| compound | functional | remark | result |
|---|---|---|---|
| Pd (111) on top of GaPO$_4$ (01$\bar{1}$2) | r2SCAN+rVV10 | this method failed a lab check: a work of adhesion's change between two substrates | separation work 0.96 J/m^2; min(W$_{sep}$, 2γ_metal) 0.96 J/m^2; contact angle 119 degrees |
| largely disordered SrTl on amorphous HfO2 with 4.5 O/nm² between them | r2SCAN | a learned potential made the glass | Φ$_m$,vac (separated metal slab) 2.966 eV |
| TaO$_2$ (100)/LaOCl (001) junction | r2SCAN+rVV10 | this method failed a lab check: work of separation | ideal work of separation (W$_{sep}$) 0.52 J/m^2 |
| SrN$_6$ (011)/RbF (100) junction | r2SCAN+rVV10 | - | ideal work of separation (W$_{sep}$) 0.25 J/m^2; shortest nearest-neighbour distance across the interface 2.37 Å; interfacial dipole energy 1.15 eV |